Li$_{2}$(N$_{3}$)Cl in Ibam by GGA-PBE -> volume 16.3 Å³ per atom
LuZnAl intermetallic in P6$_{3}$mc by r²SCAN -> volume 19.3 Å³ per atom
Zn2CoSbO6 in R3 by r2SCAN+U -> volume 10.3 Å³ per atom
NbSeI$_{3}$ in P2/c by r2SCAN+rVV10 -> volume 34.4 Å³ per atom